Calculated properties

| compound | system | functional | remark | Ru 3d5/2 core-level binding energy relative to E_F (calibrated against one experimental peak) [eV] | Ru 3d5/2 binding energy shift relative to the substrate peak [eV] |
|---|---|---|---|---|---|
| Ru(0001) with 1 ML of H in fcc sites | surface Ru atom (bonded to 3 H and 9 Ru, and to N of the adsorbate; 0.1 Å above the adsorbate-free surface's top heavy atom) beside intact adsorbed MeNH2, coverage 0.99 per nm² | RPBE ΔSCF on r²SCAN+rVV10 geometries | its lab check passed, but had no case like this | 279.97 | -0.03 |